Q: What does r²SCAN+rVV10 with HSE06 band edges give for hexagonal Cr$_{2}$AlC (0001)/tetragonal Ba$_{4}$Sb$_{2}$O (101) (remark: this method failed a lab check: a barrier's change between two metals on one substrate)?
A: The Schottky barrier Φ$_{n}$ is -0.01 eV and the Schottky barrier Φ$_{p}$ is 0.96 eV.